amorphous oxide of Ga and Zn in the atomic ratio 1:1, O atom (neighbours Ga at 1.89 Å (which has 4 O), Ga at 1.90 Å (4 O), Ga at 1.99 Å (4 O), Zn at 2.48 Å (4 O); 2.62 Å from the defect) at an O vacancy (charge +2; the missing O was bonded to 1 Ga and 3 Zn; nearest metals Ga at 2.2 Å, Zn at 2.7 Å, Zn at 2.8 Å, Zn at 2.8 Å and Zn at 3.1 Å) by LAK ΔSCF on r2SCAN geometries (remark: not checked against measurements; a learned potential made the glass; includes a lasting rearrangement of the glass; without the cell's charged background, about 0.2 eV higher per unit of positive charge) => core-level O 1s binding-energy shift (relative to its element's mean in the defect-free film) 1.26 eV
(0001)-oriented β-Si₃N₄ with a mixed surface termination of F (6.0 per nm²) and NH (6.0 per nm²), ligand transfer F* + SiCl3(CH3) → Cl* + SiFCl2(CH3), which hands Cl to a top Si atom (originally bonded to 3 N and 1 F), 1.50 nm² surface cell by transition-state theory on r2SCAN+rVV10 (remark: this method missed its lab check on barriers) => log10 of the rate of crossing the barrier in s⁻¹ (from the gas at 1 Torr, per free site, 150 °C) -23.4, log10 of the rate of crossing the barrier in s⁻¹ (from the gas at 1 Torr, per free site, 250 °C) -18.9, log10 of the rate of crossing the barrier in s⁻¹ (from the gas at 1 Torr, per free site, 350 °C) -15.8, log10 of the rate constant of crossing the barrier in s⁻¹ (from the adsorbed state, 150 °C) -16.3, log10 of the rate constant of crossing the barrier in s⁻¹ (from the adsorbed state, 250 °C) -11.0, log10 of the rate constant of crossing the barrier in s⁻¹ (from the adsorbed state, 350 °C) -7.4
gaseous Pd(NH2)(hfac), name: amido(hexafluoroacetylacetonato)palladium by ωB97M-V//ωB97X-D3(BJ) (remark: not checked against measurements) => vertical ionization energy 9.24 eV, adiabatic ionization energy 8.42 eV, vertical electron affinity 1.81 eV, adiabatic electron affinity 2.50 eV
single hydrogen atom substituted into the titanium lattice 4.5 Å beneath the (0001) face, H sitting off-center within the vacancy, E_f of the vacancy included by rev-vdW-DF2 (remark: magnetic, but relaxed without spin) => height of H above the clean surface's top atoms -3.39 Å, displacement of H from the lattice site 2.09 Å, distance from H to the nearest Ti 1.96 Å, Bader charge of H -0.69 e, largest displacement of a host atom 0.22 Å
fourth transition state in the aqueous cleavage of the Si-N bond of SiF3-NHSi(NH2)3 (a cluster model of silicon nitride) by HF with H3O⁺, 3 further explicit waters, etchant at 1 mol/L, its parts already together, associative path; at this point: H transfer by ωB97M-V/SMD//B3LYP-D4 => Si-N Wiberg bond order (bond to the leaving group) 0.39, intrinsic atomic orbital charge on the central Si 1.98 e, intrinsic atomic orbital charge on the leaving N -0.96 e
Ruddlesden-Popper Sr5Ti4O13 with 2 Zr for Ti in 2 formula units, lowest arrangement found, stress-free, space group Cc by r2SCAN+rVV10 (remark: not checked against measurements) => largest displacement of O from its ideal site 0.57 Å
interstitial boron at the metastable variant of the coincidence interface of θ-phase CuAl₂(001) with Al termination and TaN(0001) with the WC structure and Ta termination, interfacial solute density of one atom per 1.08 nm², 3:15 surface cells in coincidence at 15°, TaN side strained by 0.1% and -3.7% by RPBE (remark: the same calculation in r2SCAN missed its lab check; an idealized interface, with no sites tried inside the TaN; the clean interface may be only metastable; the fracture surfaces are metastable; the conductor would break within itself first) => Rice-Wang change in the work of separation per solute atom (negative if embrittling) (solute on the CuAl2 fracture surface) 0.52 eV
CoCl₂* dissociation into CoCl* and Cl* on Si-terminated CoSi₂(111) with 10.8 preadsorbed H atoms per nm², surface cell area 1.12 nm² by RPBE//rev-vdW-DF2 => activation barrier from the adsorbed reactant 1.12 eV, reverse activation barrier from the separately adsorbed products 1.59 eV, energy of the transition state relative to the gas-phase reactant -1.12 eV, energy of the transition state less that on the clean surface, both relative to the gas 0.94 eV
the aqueous cleavage of the Zr-O bond of Zr(OSiH3)2(OH)-OSiH3 (a cluster model of a silicate of Zr) by F⁻, 3 further explicit waters, etchant at 1 mol/L, an alternative to the lowest path found, a path on which the metal first binds the new group by r2SCAN-D4/SMD//B3LYP-D4 (remark: this method missed its lab check; the metal has fewer neighbors than in many solids, so may react far more easily than its film; the metal may hold too few waters; ωB97M-V's barriers on metals are below measured ones; forms with a further bridge, which can be much lower, were left out) => Gibbs energy barrier at 25 °C (largest rise from the reactants or any minimum reached first) 71.9 kJ/mol
H penetration into stepped Mo(321), θ_H = 10.8 nm⁻² (6 atoms/cell), least-bound atom, IS: lowest subsurface minimum at depth ≤ 2.15 Å, FS: lowest minimum at depth 2.15–4.3 Å, rest of the adlayer still adsorbed by BEEF-vdW on rescaled rev-vdW-DF2 geometries (remark: not checked against measurements; not the effective barrier, as the route passes a lower minimum that would trap the atom) => energy of the saddle point relative to the starting site (without zero-point energy) 0.48 eV
bare Si(100) p(2×2) surface with tilted dimers, C atom (in C4H13N2Si; bonded to 3 H and N; C-N 1.45 Å) of reacted SiH(NMe2)3 (split into C4H13N2Si (on Si) and C2H6N (on Si)), adsorbed at a surface density of 0.85 × 10¹⁴ per cm² by PBEsol ΔSCF on r2SCAN+rVV10 geometries (remark: not checked against measurements; other products may be lower) => core-level C 1s binding-energy shift (relative to C bonded to 3 H and N in gaseous SiH(NMe2)3) -0.22 eV
NbP (niobium monophosphide) (I4₁md, no. 109), free-standing (100) nanofilm (thickness 1.84 nm), 11-layer slab at 300 K, current in the [010] direction by PBEsol on rescaled r2SCAN geometries (remark: not checked against measurements; functionals differ widely on its moments; very sensitive to the Fermi level) => ballistic conductance per width 4.27 G₀/nm, ballistic conductance per cross-sectional area 0.181 ×10¹⁵ S/m², ratio to the bulk's ballistic conductance per area 2.81, ratio to the bulk's conductivity (at the same constant relaxation time) 1.51
amorphous oxide of In and Ga in the atomic ratio 2:1, In atom (bonded to 6 O; 3.90 Å from the defect) at an O vacancy (charge 0; the missing O was bonded to 1 In and 2 Ga; nearest metals Ga at 1.5 Å, In at 2.1 Å, Ga at 2.1 Å, In at 3.0 Å and In at 3.5 Å) by DFT (r2SCAN) (remark: not checked against measurements; a learned potential made the glass; with the core hole its sign may differ) => initial-state In 1s binding-energy shift (relative to its element's mean in the defect-free film) -0.11 eV, initial-state In 1s binding-energy shift (relative to the same atom without the defect) 0.04 eV
oxidation of the Ge-Ge bond of cluster-model germanium, GeH₂(OH)-GeH₃, by H₂O₂ with added HCl in water, 3 extra explicit H2O, preassociated etchant at 1 mol/L, multistep oxidation by r2SCAN-D4/SMD//B3LYP-D4 (remark: this method missed its lab check; ωB97M-V's barriers for Ge and SiGe are far above those from measured etch rates) => Gibbs energy barrier at 25 °C (largest rise from the reactants or any minimum reached first, even off the path) 68.1 kJ/mol, log10 of the Eyring rate per bond in s⁻¹ (25 °C, 1 mol/L of preassociated etchant) 0.9
O diffusion along the coincidence interface between Cu (111) and Ru (0001), near-coincidence match 13:12, rotated through 16.1°, Ru layer strained in plane by -2.7% and -2.7% by DFT (PBEsol) (remark: the same calculation in r2SCAN missed its lab check; an idealized interface) => migration barrier of the interstitial O (along [-101]) 1.05 eV, migration barrier of the interstitial O (along [1-21]) 1.05 eV
one Si atom on free-standing monolayer h-BN with a divacancy, where it lands by r2SCAN+rVV10 => distance from the sheet's mid-plane 1.01 Å, Bader charge of Si 1.48 e, magnetic moment in the PAW sphere of Si 0.00 μB, shortest distance from the guest Si to the sheet's N 1.76 Å, largest displacement of an atom of the sheet 0.60 Å, net spin moment 0.00 μB
adsorbed magnesium cluster of 2 atoms on clean TiC(100), lowest-lying isomer found, unreacted with the support by r2SCAN+rVV10 (remark: this method missed its lab check) => binding energy per atom against isolated adatoms (positive if bound) 0.26 eV, energy to detach one atom as an isolated adatom 0.52 eV, energy per atom relative to the bulk metal 0.39 eV, binding energy per atom against free atoms (positive if bound) 1.43 eV
Ta(110) with 0.8×10¹⁴ F/cm² on its terrace, etch step *Ta + *F → TaF(g) (the Ta is an adatom, and takes F from the terrace), 1.23 nm² surface cell by transition-state theory on RPBE//r2SCAN+rVV10 (remark: not checked against measurements; a higher saddle may lie on the way; the products lie above the transition state) => log10 of the rate constant of crossing the barrier in s⁻¹ (25 °C) 0.4, log10 of the rate constant of crossing the barrier in s⁻¹ (250 °C) 5.9, log10 of the rate constant of crossing the barrier in s⁻¹ (600 °C) 8.8
the reaction Rh(acac)3* → Rh(acac)2* + acac* on Rh(111) precovered with 5.7 CO per nm², 1.57 nm² cell, acac: acetylacetonate by RPBE//rev-vdW-DF2 (remark: the saddle has no imaginary mode on a rigid slab; any barrier to entering the layer is left out; DFT didn't follow the whole path) => energy of the transition state relative to the gas-phase reactant 3.98 eV
PtAl₂ (platinum dialuminide) (Fm3̄m, no. 225), substitutional La on the Al site (La_Al) by DFT (r2SCAN) => Bader charge of La 1.36 e, magnetic moment of La 0 μB, relaxation volume 21.6 Å³, shortest La-Pt distance 2.76 Å, shortest La-Al distance 3.15 Å
gaseous Y(OH)(OiPr)2, name: hydroxodiisopropoxoyttrium by ωB97X-D3(BJ) => shortest Y-O distance (center to ligand) 2.033 Å, longest Y-O distance (center to ligand) 2.042 Å, smallest O-Y-O angle 119 degrees, largest O-Y-O angle 121 degrees
O on C's site with added H near the interface of nitrided SiO2 on the polar faces of 4H-SiC, d = 6.8 Å into 4H-SiC, interface 1, 4H-SiC (0001) (Si face)/nitrided SiO₂ by hybrid DFT (HSE06) (remark: one site in one model; shallow levels aren't counted; the passivant doesn't stay bonded at the defect) => stable charge with the Fermi level at the VBM of 4H-SiC 3 e, stable charge with the Fermi level at the CBM of 4H-SiC -1 e
gas-phase protolysis Ru(Me-amd)2(CO)2 + HCOOH → Ru(Me-amd)(HCOO)(CO)2 + HMe-amd, HMe-amd: N,N'-dimethylacetamidine, Me-amd: N,N'-dimethylacetamidinate by ωB97M-V//ωB97X-D3(BJ) (remark: this method missed its lab check on transition metals' reaction enthalpies) => reaction enthalpy at 298 K 1.0 kJ/mol, Gibbs energy of reaction at 100 °C and 1 bar -4.9 kJ/mol, Gibbs energy of reaction at 200 °C and 1 bar -8.1 kJ/mol, Gibbs energy of reaction at 300 °C and 1 bar -11.7 kJ/mol, Gibbs energy of reaction at 400 °C and 1 bar -15.4 kJ/mol
gaseous Nb(NtBu)Br2, name: dibromo(tert-butylimido)niobium by binary-encounter-Bethe (BEB) theory on G0W0 levels//ωB97X-D3(BJ) (remark: not checked against measurements) => total electron-impact ionization cross section at 10 eV 0.222 Å², total electron-impact ionization cross section at 12 eV 1.47 Å², total electron-impact ionization cross section at 15 eV 5.21 Å², total electron-impact ionization cross section at 20 eV 11.7 Å², total electron-impact ionization cross section at 30 eV 20.1 Å², total electron-impact ionization cross section at 50 eV 26.3 Å²
unpassivated W(110) surface, reaction NH2* → NH* + H* (ligand's decomposition on a metal; following NH3 → NH2* + H), 1.13 nm² surface cell by RPBE//r2SCAN+rVV10 (remark: not checked against measurements) => activation barrier 0.67 eV, reverse barrier 1.47 eV
amorphous oxide of Ga and Zn in the atomic ratio 2:1, Zn atom (bonded to 4 O; 3.87 Å from the defect) at interstitial H (charge -1; as a hydroxyl; nearest metals Ga at 2.4 Å, Zn at 2.7 Å, Ga at 2.8 Å, Ga at 3.0 Å and Ga at 3.0 Å) by LAK on r2SCAN geometries (remark: such values missed their lab check; a learned potential made the glass; metals trap two of the electrons) => quadrupole coupling C_Q of ⁶⁷Zn 21.8 MHz
a shorted capacitor of wurtzite AlN (0001) between Ru(0001) electrodes, 8 cation planes thick, hcp Ru strained to fit the film, abrupt single-domain model, with 1 N added for each outermost cation at its top interface by LDA on r2SCAN+rVV10 geometries (remark: not checked against measurements) => difference between the polarities in the two interfaces' mean electron barrier (polarized up minus down) -0.07 eV, energy difference between the polarities (polarized up minus down) -3.03 J/m²
F⁻-induced Si–Ge bond scission in the SiGe model cluster Si(GeH₃)(OH)₂-GeH₃ in water, no additional explicit waters, 1 M etchant, associative pathway by ωB97M-V/SMD//B3LYP-D4 (remark: this method missed its lab check; with so few waters the separated reactants lie too high, so the etchant seems too reactive) => Gibbs energy of the reactant complex relative to the separated reactants (25 °C) -38.2 kJ/mol, Gibbs energy of the first transition state relative to the separated reactants (Si-F forms, 25 °C) -20.7 kJ/mol, Gibbs energy of the first intermediate relative to the separated reactants (adduct, 25 °C) -57.9 kJ/mol, Gibbs energy of the second intermediate relative to the separated reactants (with the bond broken and a new group on the center, 25 °C) -74.8 kJ/mol, Gibbs energy of the third transition state relative to the separated reactants (H transfer, 25 °C) -58.1 kJ/mol, Gibbs energy of the product complex relative to the separated reactants (25 °C) -128.8 kJ/mol
single adsorbed osmium atom on bare (0001)-oriented theta-TaN terminated by its tantalum plane by transition-state theory on rev-vdW-DF2 (remark: the same calculation in r2SCAN+rVV10 missed its lab check on barriers) => rate per path of hopping in the easiest direction (25 °C) 4700 s⁻¹, rate per path of hopping in the easiest direction (100 °C) 260000 s⁻¹, rate per path of hopping in the easiest direction (250 °C) 2.5e+07 s⁻¹, rate per path of hopping in the easiest direction (400 °C) 3.1e+08 s⁻¹
Cu₂O (red copper oxide) (Pn3̄m, no. 224), interstitial H (Hᵢ), total magnetic moment 0 μB for q = +1 and 1 μB for q = 0, metastable configuration at q = 0 by DFT (r2SCAN) (remark: such values missed their lab check) => relaxation energy (charge +1, from the geometry of charge 0) 0.42 eV
MgZn7Se8 (F-43m), Ga on Mg's site, an ordered alloy by DD-RSH-CAM (remark: a charge may not be stable; a further charge may be stable; this method missed its lab check) => highest stable charge 1 e, lowest stable charge -1 e
4H-carborundum, substitutional P on the C site neighboring substitutional Ti on the Si site (P_C–Ti_Si), 4H polytype, charge +1, on the C site with 4 Si at 1.89 Å and the Si site with 4 C at 1.88 to 1.89 Å, atom: P with 3 Si at 2.16 Å and 1 Ti at 2.39 Å, part of the defect by r2SCAN ΔSCF (remark: such values missed their lab check, which had only other elements) => core-level P 2p binding-energy shift (relative to P on Si's site at charge +1) -3.46 eV, initial-state part of the P 2p shift (relative to P on Si's site at charge +1) -3.27 eV, final-state (screening) part of the P 2p shift (relative to P on Si's site at charge +1) -0.19 eV